Calculated properties

Cr₂La₂O₃Te₂ (I4/mmm, tetragonal) was studied in DFT (PBEsol) (remark: not the ground state), where its bulk elastic modulus equals 58 GPa.
Within HSE06 hybrid DFT, Cd₂HgS₄Zn (P3m1, trigonal) is found to have a theoretical direct gap Eg,dir of 1.667 eV.
Within r2SCAN meta-GGA, AuLaSb₂ (P4/nmm, tetragonal) (remark: without LO-TO splitting) is found to have a highest optical phonon frequency at Γ of 151 cm^-1.
Within MS1, C₄CrNb₃ (Pm3̄m, cubic) (-2% biaxial strain in the (001) plane) is found to have a net spin moment of 0.28 μB per atom.